With DFT-LDA, we obtain for monoclinic TiMo$_3$Se$_5$Te$_3$ (Cm) (+2.25% equibiaxial strain in (100)) a DOS within ~0.4 eV of E$_F$ of 0.423 states/eV per atom.